Computed values

r2SCAN, quasi-harmonic to first order predicts that ScTi₃N₄ (R-3m) has an α_V/3 at 300 K (r2SCAN) of 7.3 ppm/°C, a mean linear CTE (300–1000 K, r2SCAN) of 8.9 ppm/°C, an average Grüneisen parameter at 300 K (r2SCAN) of 1.87 and an isochoric temperature derivative of pressure at 300 K from r2SCAN of 5.84 MPa/K.

r2SCAN, quasi-harmonic to first order gives Ba₃ZnNb₂O₉ (P-3m1) an α_V/3 at 300 K (r2SCAN) of 10.7 ppm/°C, a mean linear CTE (300–1000 K, r2SCAN) of 11.7 ppm/°C, an average Grüneisen parameter at 300 K (r2SCAN) of 1.88 and an isochoric temperature derivative of pressure at 300 K from r2SCAN of 4.63 MPa/K.

r2SCAN, quasi-harmonic to first order predicts that Ta₄ZnB (P4/mcc) has an α_V/3 at 300 K (r2SCAN) of 6.3 ppm/°C, a mean linear CTE (300–1000 K, r2SCAN) of 6.8 ppm/°C, an average Grüneisen parameter at 300 K (r2SCAN) of 1.59 and an isochoric temperature derivative of pressure at 300 K from r2SCAN of 3.99 MPa/K.

r2SCAN, quasi-harmonic to first order gives La3In5O12 (Ia-3d) an α_V/3 at 300 K (r2SCAN) of 7.6 ppm/°C, a mean linear CTE (300–1000 K, r2SCAN) of 8.7 ppm/°C, an average Grüneisen parameter at 300 K (r2SCAN) of 1.29 and an isochoric temperature derivative of pressure at 300 K from r2SCAN of 2.93 MPa/K.

r2SCAN, quasi-harmonic to first order predicts that TiNiIr2 (P4/mmm) has an α_V/3 at 300 K (r2SCAN) of 7.6 ppm/°C, a mean linear CTE (300–1000 K, r2SCAN) of 8.1 ppm/°C, an average Grüneisen parameter at 300 K (r2SCAN) of 2.15 and an isochoric temperature derivative of pressure at 300 K from r2SCAN of 6.29 MPa/K.

r2SCAN, quasi-harmonic to first order gives Zr₅C₃N₂ (R-3m) an α_V/3 at 300 K (r2SCAN) of 6.2 ppm/°C, a mean linear CTE (300–1000 K, r2SCAN) of 7.3 ppm/°C, an average Grüneisen parameter at 300 K (r2SCAN) of 1.76 and an isochoric temperature derivative of pressure at 300 K from r2SCAN of 4.44 MPa/K.

r2SCAN, quasi-harmonic to first order gives beta-MoB (Cmcm) an α_V/3 at 300 K (r2SCAN) of 5.5 ppm/°C, a mean linear CTE (300–1000 K, r2SCAN) of 6.8 ppm/°C, an average Grüneisen parameter at 300 K (r2SCAN) of 1.75 and an isochoric temperature derivative of pressure at 300 K from r2SCAN of 5.24 MPa/K.